Simulation summary

Q: What does DFT-r2SCAN give for Si substituting for Sn (next to 2 Ge and 2 Sn) in Sn2Ge3 (C2) (1 in 12)?
A: The DOS within ~0.4 eV of E$_F$ is 0.033 states/eV per atom.

As measured, Ta2O5 (phase not stated) has a band gap of 3.9 eV.
Task: estimate the DFT-PBEsol result for Ta2O5 (Cmmm).
Answer: calculated largest eigenvalue gap in the neighborhood of the Fermi level 2.166 eV and calculated ε(lowest unoccupied) − ε(highest occupied) 2.166 eV

Task: estimate the DFT-PBEsol result for tetragonal Ga$_2$MnTa (P4/mmm, #123).
Answer: DOS within ~0.4 eV of E$_F$ 0.529 states/eV per atom, spin polarisation near the Fermi level -4.19 % and maximum atom-resolved spin moment 2.762 μB

Task: estimate the SOGGA result for $\mathrm{Ta_{Nb}}$ (15-fold site) in rhombohedral Zn$_7$Nb$_6$ (R$\bar{3}$m, #166) (sublattice concentration 1/24) (remark: doubtful: it includes the strain energy of another functional's geometry).
Answer: substitutional energy -0.01 eV

Task: estimate the HSE12s result for monoclinic InAgMgSe$_3$ (Cm, #8).
Answer: calculated E$_g$ (direct) 1.363 eV

Q: What does r²SCAN+D3(BJ)-ATM give for $\mathrm{V_{Bi}}$[0] in monoclinic BiLa$_4$As$_2$Te (P2/m, #10) (supercell size: 32 atoms)?
A: The DOS within ~0.4 eV of E$_F$ is 0.441 states/eV per atom.

Task: estimate the DFT-r2SCAN result for orthorhombic Ni$_4$PtCo (Cmmm, #65).
Answer: mean atomic volume 11.5 A^3/atom

Q: What does DFT-r2SCAN give for the (100) facet of orthorhombic ordered Ba$_{0.5}$Sr$_{0.5}$Au$_2$ (Immm, #71) (9.5 Å thick)?
A: The calculated VBM–CBM gap is 0.00 eV.